Calculated properties

Compound  System  Theory  Remark  E$_{th}$ (thermochemical, 0 K) [eV]
the gas-phase ion-pair formation e⁻ + (CH2SiCl2)2 → C2H3Cl4Si2⁺ (SMILES Cl[Si]1(Cl)[CH][Si](Cl)(Cl)C1) (rearranged) + H⁻ + e⁻  parent molecule: 1,1,3,3-tetrachloro-1,3-disilacyclobutane  CCSD(T)//ωB97X-D3(BJ)  not checked against measurements  11.99
gas-phase ion-pair dissociation e⁻ + MnH(CO)2 → Mn(CO)2⁺ + H⁻ + e⁻  -  CCSD(T)//ωB97X-D3(BJ)  not checked against measurements; a ground state's spin is unsure  8.31
the gas-phase dissociative electron attachment e⁻ + Te(iPr)F → TeF⁻ + iPr  -  B2GP-PLYP-D3(BJ)//ωB97X-D3(BJ)  not checked against measurements  0.07
dissociative electron ionisation of an isolated YOCl molecule giving neutral YCl, O⁺ and 2 outgoing electrons  -  PBE0-D3(BJ)//ωB97X-D3(BJ)  not checked against measurements  20.48
gas-phase dissociative electron attachment e⁻ + InMe → In⁻ + CH3  -  CCSD(T)//ωB97X-D3(BJ)  not checked against measurements; an atom's spin-orbit lowering may be too small  1.90
gas-phase dissociative ionization e⁻ + GaMe2(O2CH) → GaMe(O2CH)⁺ + CH3 + 2 e⁻  -  r²SCAN-D4//ωB97X-D3(BJ)  not checked against measurements  9.88
the gas-phase dissociative electron attachment e⁻ + MoSCl2 → MoCl2 + S⁻  -  PBE0-D3(BJ)//ωB97X-D3(BJ)  not checked against measurements  2.45
dissociative electron ionisation of an isolated RuHF$_3$ molecule giving neutral RuHF$_2$, F⁺ and 2 outgoing electrons  -  ωB97M-V//ωB97X-D3(BJ)  not checked against measurements; a ground state's spin is unsure  20.63
gas-phase dissociative ionization e⁻ + Ru(EtCp) → Ru + EtCp⁺ + 2 e⁻  -  r²SCAN-D4//ωB97X-D3(BJ)  not checked against measurements; an atom's spin-orbit lowering may be too small; a ground state's spin is unsure  10.85
gas-phase dissociative ionization e⁻ + InH2(NEt2) → InH(NEt2) + H⁺ + 2 e⁻  -  B2GP-PLYP-D3(BJ)//ωB97X-D3(BJ)  not checked against measurements  16.51
gas-phase ion-pair formation e⁻ + Zr(OMe)4(NH3) → Zr(OMe)3(NH3)⁺ + OCH3⁻ + e⁻  -  PBE0-D3(BJ)//ωB97X-D3(BJ)  not checked against measurements  7.53
dissociative electron attachment to gas-phase BrNO yielding Br⁻ and NO  -  r²SCAN-D4//ωB97X-D3(BJ)  not checked against measurements  -1.81
gas-phase dissociative electron attachment e⁻ + GeMe2(OMe)2 → GeMe2(OMe) + OCH3⁻  -  B2GP-PLYP-D3(BJ)//ωB97X-D3(BJ)  not checked against measurements  2.59
the gas-phase dissociative ionization e⁻ + Si2H4 → Si2H3⁺ + H + 2 e⁻  parent molecule: disilene  r²SCAN-D4//ωB97X-D3(BJ)  not checked against measurements  11.00
gas-phase dissociative ionization e⁻ + Mo(NtBu)H2 → Mo(NtBu)H + H⁺ + 2 e⁻  -  CCSD(T)//ωB97X-D3(BJ)  not checked against measurements; some of this molecule's thresholds have a large triples correction  16.41
the gas-phase dissociative ionization e⁻ + ZnCl(NH2) → Zn(NH2) + Cl⁺ + 2 e⁻  -  CCSD(T)//ωB97X-D3(BJ)  not checked against measurements  17.59
gas-phase dissociative electron attachment e⁻ + Et2S → CH3CH2SCH2CH2⁻ (as loosely held pieces) + H  parent molecule: diethyl sulfide  B2GP-PLYP-D3(BJ)//ωB97X-D3(BJ)  not checked against measurements  2.47
gas-phase dissociative ionization e⁻ + SiMe(OEt)3 → SiMe(OEt)2 + OEt⁺ (rearranged) + 2 e⁻  -  B2GP-PLYP-D3(BJ)//ωB97X-D3(BJ)  not checked against measurements  11.51
dissociative electron capture by gaseous ZnClI to give ZnI⁻ and atomic chlorine  -  CCSD(T)//ωB97X-D3(BJ)  not checked against measurements  2.07
gas-phase dissociative electron attachment e⁻ + TaCl3(NMe2) → TaCl2(NMe2)⁻ + Cl  -  r²SCAN-D4//ωB97X-D3(BJ)  not checked against measurements; a ground state's spin is unsure  3.92
dissociative electron attachment to gas-phase C$_2$HCl$_3$ yielding H⁻ and CCl$_2$CCl  parent molecule: trichloroethylene  B2GP-PLYP-D3(BJ)//ωB97X-D3(BJ)  not checked against measurements  4.15
the gas-phase dissociative electron attachment e⁻ + Al(NEt2)3 → Al(NEt2)2 + NEt2⁻  -  B2GP-PLYP-D3(BJ)//ωB97X-D3(BJ)  not checked against measurements  3.30
dissociative electron capture by gaseous WHCl$_2$ to give WCl$_2$⁻ and atomic hydrogen  -  ωB97M-V//ωB97X-D3(BJ)  not checked against measurements; a ground state's spin is unsure  0.86
gas-phase DEA reaction e⁻ + ScH → Sc + H⁻  -  CCSD(T)//ωB97X-D3(BJ)  not checked against measurements; a ground state's spin is unsure  1.54
F⁺ + Au + 2e⁻ channel in the electron ionization of gas-phase AuF  -  PBE0-D3(BJ)//ωB97X-D3(BJ)  not checked against measurements  20.32
reaction TaF$_5$(PH$_3$)(g) + e⁻ → TaF$_5$⁻(g) + PH$_3$(g)  -  ωB97M-V//ωB97X-D3(BJ)  not checked against measurements  -0.64
gas-phase dissociative ionization e⁻ + SnMe2(CF3) → SnMe(CF3) + CH3⁺ + 2 e⁻  -  r²SCAN-D4//ωB97X-D3(BJ)  not checked against measurements  11.72
electron-impact fragmentation of TeO$_2$(OH) gas into the cation TeO(OH)⁺ and the atomic anion O⁻  -  PBE0-D3(BJ)//ωB97X-D3(BJ)  not checked against measurements  9.95
the gas-phase dissociative ionization e⁻ + SiH3(iBu) → SiH2(iBu)⁺ + H + 2 e⁻  -  CCSD(T)//ωB97X-D3(BJ)  not checked against measurements  10.70
reaction V(SH)$_3$(g) + e⁻ → V(SH)$_2$⁻(g) + SH(g)  -  B2GP-PLYP-D3(BJ)//ωB97X-D3(BJ)  not checked against measurements  1.26
gas-phase dissociative electron attachment e⁻ + HfCl(OMe) → HfCl⁻ + OCH3  -  B2GP-PLYP-D3(BJ)//ωB97X-D3(BJ)  not checked against measurements; the spin-orbit correction may lower a closed shell slightly too much  5.15
gas-phase dissociative ionization e⁻ + H2 → H⁺ + H + 2 e⁻  parent molecule: hydrogen  r²SCAN-D4//ωB97X-D3(BJ)  -  17.98